First-principles data

With PBE+U, we obtain for Eu5Al5Sn (P-6m2) a length of lattice vector a of 5.753 angstrom and a unit-cell edge length c of 10.64 angstrom.

Calculations on Ga3AlP2Sb2 (I2_12_12_1) with PET-OMat-S (machine-learned potential) yield a bulk modulus B of 57 GPa.